Calculated properties

Calculations on CaLaLuO₂F₄ in P3m1 with r2SCAN yield a volume of 13.9 Å³/atom.
Calculations on GdHg₇Zn₈PSe₈S₇ in Cm with r2SCAN+rVV10 yield a volume of 23.6 Å³/atom.